DFT results

According to HSE06, Mg on Hf's site next to Nb on Hf's site in monoclinic HfO2 (P21/c) has a metastable (0/-) acceptor level above the valence band of 0.82 eV and a metastable (0/-) acceptor level below the conduction band of 4.86 eV.